First-principles data

cubic NiC4O4 in #205 / r²SCAN+rVV10 / volume: 15.5 Å³/atom